Computed values

With DFT-r2SCAN, we obtain for Ba3SrPt8 (space group R3m) a formation energy of -0.9 eV per atom. Calculations on RbK2CrO4 (space group Fmm2) with r²SCAN+U yield a formation energy of -2.0 eV per atom. With DFT-r2SCAN, we obtain for Zn3P2S8 (space group P-3m1) a formation energy of -0.5 eV per atom. With r²SCAN+rVV10, we obtain for PdCr3Te8 (space group R-3m) a formation energy of -0.3 eV per atom. Calculations on Pd2ZnAl4 (space group P4/mmm) with DFT-r2SCAN yield a formation energy of -0.5 eV per atom. Calculations on KCe2Cl4F3 (space group Cmmm) with r²SCAN+U yield a formation energy of -3.3 eV per atom. Calculations on FrCuBr3 (space group I4/mmm) with r²SCAN+rVV10 yield a formation energy of -1.1 eV per atom. With DFT-r2SCAN, we obtain for Tl4HgU3O12 (space group Im-3m) a formation energy of -2.3 eV per atom. Calculations on La4GaGe2 (space group I-42d) with DFT-r2SCAN yield a formation energy of -0.8 eV per atom. Calculations on vacancy-ordered double perovskite Cs2NbCl6 with r²SCAN+rVV10 yield a formation energy of -2.1 eV per atom. When it is measured, the formation enthalpy is -1663 kJ/mol. With DFT-r2SCAN, we obtain for Mg8Rh4B (space group Fd-3m) a formation energy of -0.4 eV per atom. With DFT-r2SCAN, we obtain for Ba16Pt3Ag5 (space group Cm) a formation energy of -0.4 eV per atom. Calculations on Ir3InB (space group R-3m) with DFT-r2SCAN yield a formation energy of -0.2 eV per atom. With DFT-r2SCAN, we obtain for Sr2Pd6InSi (space group C2/m) a formation energy of -0.6 eV per atom. Calculations on Y6IrSe5 (space group C2/m) with DFT-r2SCAN yield a formation energy of -1.9 eV per atom. With DFT-r2SCAN, we obtain for Ba4Ag2Au5 (space group P2/m) a formation energy of -0.6 eV per atom. Calculations on Cr2AlSi3 (space group P4mm) with DFT-r2SCAN yield a formation energy of -0.2 eV per atom. With r²SCAN+rVV10, we obtain for CsTl2InCl6 (space group R-3) a formation energy of -1.5 eV per atom. With DFT-r2SCAN, we obtain for Th3Ni5 (space group P-62m) a formation energy of -0.4 eV per atom. Calculations on MgMnIr4Ga2 (space group P4/mmm) with DFT-r2SCAN yield a formation energy of -0.5 eV per atom. Calculations on ScSeS (space group P21) with DFT-r2SCAN yield a formation energy of -1.6 eV per atom. With DFT-r2SCAN, we obtain for ZnIn2Ga (space group P4/mmm) a formation energy of 0.1 eV per atom. Calculations on C20H10Cl2N2O2 (space group P-1) with r²SCAN+rVV10 yield a formation energy of -0.1 eV per atom. Calculations on Li6NiFe(CO3)2(PO4)2 (space group Pm) with r²SCAN+U yield a formation energy of -2.2 eV per atom. Calculations on Hf3TiTe8 (space group R-3m) with r²SCAN+rVV10 yield a formation energy of -0.9 eV per atom. Calculations on Ba2ScSnTe5 (space group Cmc21) with r²SCAN+rVV10 yield a formation energy of -1.4 eV per atom. With DFT-r2SCAN, we obtain for Ra3Sc2UO9 (space group P-3m1) a formation energy of -3.5 eV per atom. Calculations on Cs2CdF5 (space group P4/mmm) with DFT-r2SCAN yield a formation energy of -2.4 eV per atom. With DFT-r2SCAN, we obtain for TaPd2Cu (space group I4/mmm) a formation energy of -0.3 eV per atom. Calculations on D03 Fe3Ga (space group Fm-3m) with DFT-r2SCAN yield a formation energy of -0.1 eV per atom. Calculations on InHf4S8 (space group R-3m) with r²SCAN+rVV10 yield a formation energy of -1.6 eV per atom. With DFT-r2SCAN, we obtain for ZrNi4Al (space group F-43m) a formation energy of -0.5 eV per atom.